Computed values

* amorphous InGaZnO4 (cooled at 270 K/ps), O atom (bonded to 2 In and 1 Ga; 3.98 Å from the defect) at interstitial H (charge -1; as H on metal; nearest metals In at 1.7 Å, Zn at 3.0 Å, Ga at 3.2 Å, Zn at 3.4 Å and Zn at 3.5 Å): LAK on r2SCAN geometries (remark: such values missed their lab check; a learned potential made the glass; usually not the lowest form at this charge) electric quadrupole coupling constant C_Q of the O-17 nucleus 5.50 MHz